Computed values

DFT (r2SCAN) run on In5CuSc6 [Cmmm] finished: In 5p orbital occupancy per atom = 2.5, barycentre of the filled part of the In 5p band referenced to the Fermi energy = -2.43 eV
r2SCAN+rVV10 run on Pd4Ba3Sb4 [C2/m] finished: Sb 5p orbital occupancy per atom = 4.0, barycentre of the filled part of the Sb 5p band referenced to the Fermi energy = -2.72 eV
DFT (r2SCAN) run on MgCs2HF3 [Immm] finished: Cs 5p orbital occupancy per atom = 5.9, mean energy of the filled cesium 5p states measured from the valence band edge = -7.11 eV, H 1s orbital occupancy per atom = 1.7, mean energy of the filled hydrogen 1s states measured from the valence band edge = -0.35 eV, F 2p orbital occupancy per atom = 5.8, mean energy of the filled fluorine 2p states measured from the valence band edge = -3.25 eV
DFT (r2SCAN) run on Zn8Au5Pd [I-4] finished: Pd 4d orbital occupancy per atom = 9.6, barycentre of the filled part of the Pd 4d band referenced to the Fermi energy = -3.21 eV, Au 5d orbital occupancy per atom = 9.8, barycentre of the filled part of the Au 5d band referenced to the Fermi energy = -5.17 eV, Zn 3d orbital occupancy per atom = 10, barycentre of the filled part of the Zn 3d band referenced to the Fermi energy = -7.79 eV
DFT (r2SCAN) run on Pd4YGe2 [P42/mnm] finished: Y 4d orbital occupancy per atom = 2.0, barycentre of the filled part of the Y 4d band referenced to the Fermi energy = -2.73 eV, Pd 4d orbital occupancy per atom = 9.3, barycentre of the filled part of the Pd 4d band referenced to the Fermi energy = -3.38 eV, Ge 4s orbital occupancy per atom = 1.4, barycentre of the filled part of the Ge 4s band referenced to the Fermi energy = -9.46 eV
DFT (r2SCAN) run on Rh3La2Si5 [Ibam] finished: Si 3p orbital occupancy per atom = 2.7, barycentre of the filled part of the Si 3p band referenced to the Fermi energy = -3.70 eV
r2SCAN+U run on FeF3 [Fd-3m] finished: Fe 3d orbital occupancy per atom = 5.5, mean energy of the filled iron 3d states measured from the valence band edge = -5.17 eV, F 2p orbital occupancy per atom = 5.7, mean energy of the filled fluorine 2p states measured from the valence band edge = -2.34 eV
r2SCAN+rVV10 run on K2AuBi [Cmcm] finished: Bi 6p orbital occupancy per atom = 4.3, mean energy of the filled bismuth 6p states measured from the valence band edge = -1.33 eV